First-principles data

DFT-HSE06 predicts that a slab model of the (100) surface of Ta3WMo2 (thickness: approx. 9 Å, indexing: ordered cell, substitution: Cr for outermost Mo) (remark: doubtful) has a density of states within about 0.2 eV of the Fermi level of 0.596 states/eV per atom.
DFT-r2SCAN predicts that a tetragonal Mg2CuAl(110) slab in P4mm (thickness t = 6.4 Å) (remark: doubtful) has a density of states within about 0.2 eV of the Fermi level of 0.400 states/eV per atom.